PW91 gives HfGeO₄ (Cmmm, #65) a heat of formation of -2.50 eV/atom.
PBE+D3(BJ) predicts that SnZnO2 (P4mm) (at 2 GPa) has an a-axis lattice constant of 3.884 Å, a c-axis lattice parameter of 15.90 Å, a density of 5.986 g/cm³, a mean NN distance of 2.098 Å, a minimum first-shell coordination distance d_min of Zn of 1.991 Å and a maximum first-shell bond length around zinc of 2.025 Å.
rVV10 predicts that W2Mo2Te5SSe2 (Cm) (-1.2% biaxial strain in the (100) plane) has a hole conductivity effective mass (directional harmonic mean) of 1.762 m₀, a strain energy per atom of 3.550 meV atom⁻¹ and an average in-plane stress (tensile positive) of -1.992 GPa.
rev-vdW-DF2 predicts that CdSnO2 (P4mm) (at 2 GPa) has a volume of 16.3 Å^3/atom.
DFT-PBEsol gives Mg₂CdZnO₄ (P4mm, #99) (uniaxial [110] strain of +1.6%) a minimum optical phonon frequency ω_min at the Γ point (imaginary modes negative) of 83.45 cm^-1.
DFT-r2SCAN predicts that Sn₄SSe₂Te (Pmm2, #25) (in the unit cell of Pb₄SSe₂Te) has a theoretical band gap Eg of 0.00 eV.
DFT (LDA) predicts that AlB2-type HfB₂ (+2.4% (0001) biaxial strain, out-of-plane dimension fixed) (remark: without LO-TO splitting) has a highest phonon wavenumber at q = 0 (without LO–TO splitting) of 758 cm^-1.
rev-vdW-DF2 predicts that HgPNI₂ (Amm2, #38) (at a pressure of 1 GPa) has an a-axis lattice constant of 3.928 Å, a lattice parameter b of 10.51 Å, a c-axis lattice parameter of 7.046 Å, a density of 5.703 g/cm³, a mean NN distance of 2.237 Å and a minimum first-shell coordination distance d_min of I of 3.014 Å.